DFT results

At the OFR2 level, ordered AlP<sub>0.75</sub>As<sub>0.25</sub> in P-4m2 shows a hole mass (harmonic mean over directions) of 0.356 m_e.